Formula & Space group & Case & Method & Remark & Result \\
\hline
near-interfacial V_O in an amorphous Al2O3/InGaZnO4 bilayer, both layers amorphous & - & 2.0 Å into the amorphous Al2O3 from interface 2, total charge +2, reaction: H in the O vacancy + H on a nearby anion → the vacancy + H2 & r2SCAN + transition-state theory with a kT/h prefactor & one path at one site in one model; may include a change elsewhere in the stack; an end point may not be fully relaxed; not checked against measurements & log10 of the ZPE-corrected reverse rate constant in s⁻¹ at 125 °C 2.8; log10 of the ZPE-corrected reverse rate constant in s⁻¹ at 400 °C 7.2 \\
P42/nmc tetragonal Hf0.5Zr0.5O2, Mg on 3.12% of cation sites, compensating O vacancies on 1.56% of O sites & - & lattice-matched to the polar phase's (001) plane under -1% biaxial strain, own minimum-energy orientation, cation disorder from a single Zr16Hf15MgO63 SQS & HSE06 on r2SCAN+rVV10 geometries & not checked against measurements & shift of the highest occupied level from its position in the polar Pca2_1 film, using anion alignment -0.07 eV; ΔE_CBM vs polar Pca21 film (anion alignment) 0.39 eV \\
an O vacancy in a stack of monoclinic HfO2(010) between TiN(001) electrodes with 3.7 more O per nm² & - & 4.3 Å from the electrode's outer plane at interface 1, in the monoclinic HfO2, at a site bonded to 4 Hf, 9.4×10¹³ per cm² & LAK & one site in one model; includes a wider rearrangement of the stack; not checked against measurements & formation energy with the electron reservoir at the electrode Fermi level and O2 molecules as the atomic reservoir 5.64 eV; energy change for transferring the O from this site into the electrode in place of an inner N, which shifts towards or into the interface (negative when favourable) 6.91 eV; scavenging energy for moving this site's O into an existing N vacancy in the electrode (negative = favourable) 1.46 eV; segregation energy of this site's O to the nearer interface (negative = segregation favored) 3.37 eV \\
monoclinic hafnium oxide & P2_1/c & Al-H pair (Al_Hf–H_i), total spin moment of 1 μB in the -1 charge state and 0 μB in the -2 charge state, with a metastable structure in the -1 charge state & r2SCAN + one-dimensional multiphonon theory with HSE06 coupling & one charge is never the lowest (negative U); it has rearranged away from the named sites; one vibration describes it poorly; the host also self-traps holes; from an extrapolated curve; other routes probably dominate; near or past the s-wave limit, so it only shows fast capture; depends on where the coupling is taken; such values missed their lab check badly, and real capture can be far faster & direct nonradiative multiphonon hole capture cross section at T = 300 K, initial charge state -2 3.2e-14 cm² \\
gaseous SiF(OSiH3) & - & name: fluoro(siloxo)silicon & ωB97M-V//ωB97X-D3(BJ) & - & Si 3s character of the orbital vacated on vertical ionization 49 %; Si 3p character of the orbital vacated on vertical ionization 30 %; F 2p character of the orbital vacated on vertical ionization 10 %; O 2p character of the orbital vacated on vertical ionization 7 %; RMS radius of the orbital vacated by vertical ionization 1.6 angstrom \\
W (tungsten) & Im-3m & free-standing [100] NW (diameter 1.01 nm), 16 atoms per unit cell & PBEsol on rescaled r2SCAN geometries & not checked against measurements & formation energy per atom relative to the parent bulk crystal at 0 K 1.495 eV per atom; excess energy normalized by the nominal surface area at 0 K 3.84 J m⁻² \\
diamond cubic Si & Fd-3m & Fe on Si's site, charge -1, spin 5/2, about Td symmetry, nucleus: Si with 4 Si at 2.34 to 2.36 Å, 3.86 Å from the atom with the most spin, mean of 12 alike & PBEsol on HSE06 geometries & not a gapped ground state in this method & atomic spin population (Voronoi partitioning) 0.037 electrons \\
CoAl (cobalt aluminide) & Pm-3m & random substitution of aluminum by cobalt, 24% of Al sites or 11.8 defects per 100 total sites, initial magnetic moments parallel & DFT (PBEsol) & - & DOS at EF 0.90 states/(eV atom) \\